DFT results

| formula | space group | functional | result |
|---|---|---|---|
| tantalum iron arsenide (TaFeAs) | No. 62 | r2SCAN | electric field gradient V_zz at Ta -11.5 ×10²¹ V/m²; electric field gradient asymmetry η at the tantalum nucleus 0.63; magnitude of the Ta quadrupole coupling constant 880 MHz; frequency of the uppermost Ta NQR line 181 MHz; electric field gradient V_zz at Fe -1.12 ×10²¹ V/m²; electric field gradient asymmetry η at the iron nucleus 0.31 |
| copper gallium germanide (Cu9Ga2Ge) | No. 123 | r2SCAN | electric field gradient V_zz at Ga -0.04 ×10²¹ V/m²; electric field gradient V_zz at Ge 0.82 ×10²¹ V/m²; electric field gradient asymmetry η at the germanium nucleus 0.00; magnitude of the Ge quadrupole coupling constant 3.87 MHz; frequency of the uppermost Ge NQR line 0.646 MHz |